First-principles data

C$_5$Hf$_3$Ta$_2$ (Immm), B incorporated on the C sublattice (BC) (next to 2 Hf and 4 Ta), 20% B / DFT (PBEsol) / density of states within about 0.4 eV of the Fermi energy: 0.226 states/eV per atom
CaLi$_2$ (Fd$\bar{3}$m), neutral missing Ca atom (VCa), 24-atom cell / DFT (LDA) / density of states within about 0.4 eV of the Fermi energy: 0.735 states/eV per atom
SeTi (P6$_3$/mmc), neutral B in an interstitial position (B$_\text{i}$), 36-atom cell / DFT (PBEsol) / density of states within about 0.4 eV of the Fermi energy: 0.621 states/eV per atom
Mn5Si3-type Si$_3$Ta$_5$ / BLYP / density of states within about 0.4 eV of the Fermi energy: 0.627 states/eV per atom
BiCu (P6$_3$/mmc) / PBE+D4 (remark: doubtful) / density of states within about 0.4 eV of the Fermi energy: 0.420 states/eV per atom
Co3NiSi8 (P-1), Ga substituting for Si (next to 2 Co and 2 Ni), 1 in 24 / DFT (PBEsol) / density of states within about 0.4 eV of the Fermi energy: 0.293 states/eV per atom
Ba$_2$O$_6$TaTi (P4/mmm), neutral interstitial Ta (Ta$_\text{i}$), 30-atom cell / DFT (PBEsol) / density of states within about 0.4 eV of the Fermi energy: 0.234 states/eV per atom
CHf$_4$N$_3$ (I4/mmm) / PBEsol+SOC / density of states within about 0.4 eV of the Fermi energy: 0.250 states/eV per atom
Ag$_3$Cd$_3$In$_2$ (Fmmm) / DFT (r2SCAN) / density of states within about 0.4 eV of the Fermi energy: 0.310 states/eV per atom / mixing enthalpy with respect to Pm$\bar{3}$m Ag$_3$In and Pm$\bar{3}$m Cd$_3$In: 9.112 meV/atom
C$_2$N$_3$Zr$_5$ (R$\bar{3}$m) / DFT (PBE) / density of states within about 0.4 eV of the Fermi energy: 0.261 states/eV per atom
Ag$_2$BiInLi$_4$ (R3m), neutral Li on the Ag site (LiAg) (next to 1 Bi, 3 In and 10 Li), 32-atom cell / DFT (PBEsol) / density of states within about 0.4 eV of the Fermi energy: 0.262 states/eV per atom
GeSb2Te4 (R-3m), neutral Ge-on-Sb antisite, 28-atom cell / rSCAN (remark: doubtful: the average over energy may be far from the value at the Fermi level itself, and can even change the other way) / density of states within about 0.4 eV of the Fermi energy: 0.388 states/eV per atom
hexagonal B$_2$Ta, neutral O in an interstitial position (O$_\text{i}$), 24-atom cell / DFT (r2SCAN) / density of states within about 0.4 eV of the Fermi energy: 0.266 states/eV per atom
Re3MoO12 (P4/mmm) / DFT (PBEsol) / density of states within about 0.4 eV of the Fermi energy: 0.203 states/eV per atom
AuCoNi$_2$Sn$_4$ (P2/m) / DFT (PBEsol) / density of states within about 0.4 eV of the Fermi energy: 0.522 states/eV per atom / mixing enthalpy with respect to P2/m AuNi$_3$Sn$_4$ and P2/m AuCo$_3$Sn$_4$: -13.15 meV/atom
Al$_2$NbRu$_4$Ti (R$\bar{3}$m), Hf incorporated on the Nb sublattice (HfNb), 1 in 4 / DFT (PBEsol) (remark: doubtful) / density of states within about 0.4 eV of the Fermi energy: 0.543 states/eV per atom
AlB2-type MgB2 (P6/mmm), Al substituting for B, 1 in 16 / DFT (LDA) / density of states within about 0.4 eV of the Fermi energy: 0.232 states/eV per atom
Cs2CuF6 (Fm-3m) / SCAN (remark: doubtful) / density of states within about 0.4 eV of the Fermi energy: 0.314 states/eV per atom / near-E$_F$ spin polarization: 97.78 %
Li2Sn5 (P4/mbm) / DFT (PBE) (remark: doubtful) / density of states within about 0.4 eV of the Fermi energy: 0.342 states/eV per atom
A15 IrTi$_3$ (Pm$\bar{3}$n), Cd incorporated on the Ir sublattice (CdIr), 25% Cd / DFT (r2SCAN) / density of states within about 0.4 eV of the Fermi energy: 1.188 states/eV per atom
CGeSi$_2$ (R3m), neutral Ge on the Si site (GeSi) (4-fold site), under +0.5% of biaxial strain in the (0001) plane (on the ordered crystal's own axes), 28-atom cell / GFN1-xTB (tight binding) / density of states within about 0.4 eV of the Fermi energy: 0.179 states/eV per atom
O$_5$PW (P4/nmm) / DFT (PBEsol) (remark: doubtful) / density of states within about 0.4 eV of the Fermi energy: 0.375 states/eV per atom
C$_5$GeSn$_6$ (P3m1) / DFT (LDA) / density of states within about 0.4 eV of the Fermi energy: 0.189 states/eV per atom
InGaTe2 (R-3m), Pd substituting for In, 1 in 7 / DFT (PBEsol) / density of states within about 0.4 eV of the Fermi energy: 0.356 states/eV per atom
Pd3B (Pnma), C substituting for B, 25% C / DFT (PBEsol) / density of states within about 0.4 eV of the Fermi energy: 0.417 states/eV per atom
CsCl-type AlRu, neutral C in an interstitial position (C$_\text{i}$), 32-atom cell / DFT (r2SCAN) / density of states within about 0.4 eV of the Fermi energy: 0.547 states/eV per atom
B$_4$Cr (Immm), vanadium incorporated on the Cr sublattice, 25% V / DFT (PBEsol) / density of states within about 0.4 eV of the Fermi energy: 0.189 states/eV per atom
CoNiSi$_4$ (C2/m) / DFT (PBEsol) / density of states within about 0.4 eV of the Fermi energy: 0.181 states/eV per atom
delta-AuSn(11$\bar{2}$0) surface (P6$_3$/mmc), 6.5 Å film / LDA (VWN) / density of states within about 0.4 eV of the Fermi energy: 0.586 states/eV per atom
δ-MoN (P6$_3$mc) / BLYP / density of states within about 0.4 eV of the Fermi energy: 0.407 states/eV per atom
MoReS$_2$Te$_2$ (Imm2), Br incorporated on the Te sublattice (BrTe) (next to 1 Mo and 2 Re), 1 in 8 / DFT (LDA) / density of states within about 0.4 eV of the Fermi energy: 0.336 states/eV per atom
α-MoSi$_2$, Ta incorporated on the Mo sublattice (TaMo), 20% Ta / WC / density of states within about 0.4 eV of the Fermi energy: 0.230 states/eV per atom